Calculated properties

- orthorhombic Gd3AlP3 (space group Cmce, orthorhombic): PBE+U calculated lowest unoccupied minus highest occupied band energy on the Brillouin-zone sampling grid (can exceed the band gap, 0 if smaller than 0.1 eV) 0.00 eV
- Li2MnAs2O7 (space group C2/c): PBE+U calculated lowest unoccupied minus highest occupied band energy on the Brillouin-zone sampling grid (can exceed the band gap, 0 if smaller than 0.1 eV) 2.05 eV
- monoclinic Ca3YCr4O12 (space group Pm, monoclinic): r2SCAN meta-GGA calculated lowest unoccupied minus highest occupied band energy on the Brillouin-zone sampling grid (can exceed the band gap, 0 if smaller than 0.1 eV) 0.00 eV
- CoTi2VO6 (space group R3): r2SCAN meta-GGA calculated lowest unoccupied minus highest occupied band energy on the Brillouin-zone sampling grid (can exceed the band gap, 0 if smaller than 0.1 eV) 0.45 eV
- monoclinic K5VO5 (space group C2/c, monoclinic): r2SCAN meta-GGA calculated lowest unoccupied minus highest occupied band energy on the Brillouin-zone sampling grid (can exceed the band gap, 0 if smaller than 0.1 eV) 2.69 eV
- triclinic Mn2NiO2F5 (space group P-1, triclinic): r2SCAN meta-GGA calculated lowest unoccupied minus highest occupied band energy on the Brillouin-zone sampling grid (can exceed the band gap, 0 if smaller than 0.1 eV) 0.99 eV
- orthorhombic CoWO3F2 (space group Cmcm, orthorhombic): r2SCAN meta-GGA calculated lowest unoccupied minus highest occupied band energy on the Brillouin-zone sampling grid (can exceed the band gap, 0 if smaller than 0.1 eV) 1.52 eV
- monoclinic MnFeV3O10 (space group C2/m, monoclinic): PBE+U calculated lowest unoccupied minus highest occupied band energy on the Brillouin-zone sampling grid (can exceed the band gap, 0 if smaller than 0.1 eV) 0.69 eV
- monoclinic V2In3O9 (space group P21, monoclinic): r2SCAN meta-GGA calculated lowest unoccupied minus highest occupied band energy on the Brillouin-zone sampling grid (can exceed the band gap, 0 if smaller than 0.1 eV) 1.05 eV
- orthorhombic KCoNiF6 (space group Imma, orthorhombic): PBE+U calculated lowest unoccupied minus highest occupied band energy on the Brillouin-zone sampling grid (can exceed the band gap, 0 if smaller than 0.1 eV) 1.37 eV
- tetragonal Cs2CaMnF6 (space group P4/mmm, tetragonal): r2SCAN meta-GGA calculated lowest unoccupied minus highest occupied band energy on the Brillouin-zone sampling grid (can exceed the band gap, 0 if smaller than 0.1 eV) 4.35 eV